{"formula": "TaNbN", "sg": "P4/nmm", "xc": "PBE", "bulk modulus [GPa]": 255}
{"formula": "Mo2Re2SSe7", "sg": "P3m1", "xc": "rev-vdW-DF2", "density of states within about 0.4 eV of the Fermi level [states/eV per atom]": 0.583}